Ti₂AlC(0001) on a ZnFe₂O₄(111) substrate by r²SCAN+rVV10 → minimum interfacial distance 1.97 Å
AlBaF₆Li (P2₁/c, #14), (111̄) facet by r2SCAN meta-GGA → surface formation energy 0.56 J/m²
Si(111) covered by CsO(010), lattice match 4 by r²SCAN+rVV10 with HSE06 band edges → valence band step from Si to CsO -0.233 eV, conduction band step from Si to CsO 1.88 eV
Pt(100) contact to Cu₃VSe₄(100) by r²SCAN+rVV10 with HSE06 band edges (remark: this method failed a lab check: a barrier's change between two metals on one substrate) → n-type SBH 0.665 eV, p-type SBH 1.03 eV
Te(101̄0) covered by K₂PtS₂(011) by r²SCAN+rVV10 with HSE06 band edges → valence band step from Te to K₂PtS₂ -0.502 eV, conduction band step from Te to K₂PtS₂ 1.49 eV
Si(110) on a CuGaS₂(103) substrate, lattice match 4 by r²SCAN+rVV10 → ideal work of separation (W_sep) 1.79 J/m², minimum interfacial distance 2.14 Å, dipole potential step across the interface -0.469 eV
Fm-3m ScAs(100) on I4/mmm BaO2(001) by r²SCAN+rVV10 (remark: this method failed a lab check: work of separation) → ideal work of separation (W_sep) 1.07 J/m²
CrB(021) on a Ca₂SnO₄(010) substrate, lattice match 4 by r²SCAN+rVV10 (remark: this method failed a lab check: work of separation) → ideal work of separation (W_sep) 3.59 J/m²
ScTi in contact with a-ZrO₂ by r²SCAN with HSE06 band edges (remark: a learned potential made the glass; doubtful) → p-type SBH 4.25 eV
Ti₃In in contact with a-ZrO₂ by r2SCAN meta-GGA (remark: a learned potential made the glass; this method failed a lab check: effective work function on HfO₂) → effective gate work function φ_m,eff 3.83 eV
CoSi on Ge(111) by r²SCAN with HSE06 band edges → n-type SBH 0.598 eV, p-type SBH 0.0545 eV
Fm-3m LaSe(100) on Cmc21 Bi2SiO5(110) by r²SCAN+rVV10 (remark: this method failed a lab check: work of separation) → ideal work of separation (W_sep) 1.76 J/m²
TlIn2GaSe4 (I222) by derived from HSE06 and from an estimate of the branch point (r²SCAN) → shifted branch-point energy relative to the valence band maximum 0.387 eV
LaSn₃(110) contact to BaSrTi₂O₆(100) [perovskite (110)] by r²SCAN+rVV10 with HSE06 band edges (remark: this method failed a lab check: a barrier's change between two metals on one substrate) → n-type SBH 0.0770 eV, p-type SBH 3.23 eV
SiTe₂(0001) contact to AlGaAs₂(112) [zincblende (110)], lattice match 3 by r²SCAN+rVV10 with HSE06 band edges (remark: this method failed a lab check: a barrier's change between two metals on one substrate) → n-type SBH 0.886 eV, p-type SBH 0.864 eV
monoclinic Ga₂O₃(100) covered by tetragonal GeO₂(100), lattice match 2 by r²SCAN+rVV10 with HSE06 band edges → valence band step from Ga₂O₃ to GeO₂ -0.216 eV, conduction band step from Ga₂O₃ to GeO₂ -0.634 eV